Calculated properties

## Sc6Rh8Hg3 (#123), compare: mixture
DFT (LDA) results
DFT-LDA bandgap Eg: 0.00 eV

## ScZr2VN4 (I4/mmm), compare: mixture
DFT (LDA) results
DFT-LDA bandgap Eg: 0.00 eV